Q: What does r2SCAN+rVV10 give for Cs5Pd2Pb10 (Amm2, #38) (treated as non-magnetic)?
A: The formation enthalpy is -0.27 eV atom⁻¹.

Q: What does DFT-PBE give for Zr2PdAu3Zn2 (P-4m2, #115)?
A: The formation enthalpy is -0.52 eV atom⁻¹.

Q: What does r2SCAN+rVV10 give for TlSe-type InGaSe2 (I4/mcm)?
A: The formation enthalpy is -0.58 eV atom⁻¹.

Task: estimate the DFT-r2SCAN result for K2Si2O5 (I213, #199).
Answer: formation enthalpy -2.65 eV atom⁻¹
In experiments on K2Si2O5 (monoclinic, Cc), the formation enthalpy is -2508.7 kJ/mol (298 K).

Task: estimate the DFT-PBEsol result for MnSbO4 (P2/c).
Answer: formation enthalpy -1.51 eV atom⁻¹

Q: What does PBE0 give for NaTl2InF6 (Fm-3m, #225)?
A: The formation enthalpy is -2.42 eV atom⁻¹.

Q: What does DFT-r2SCAN give for LiGdF4 (I41/a)?
A: The formation enthalpy is -4.00 eV atom⁻¹.

Task: estimate the r2SCAN+rVV10 result for NaBC (R3m, #160).
Answer: formation enthalpy -0.02 eV atom⁻¹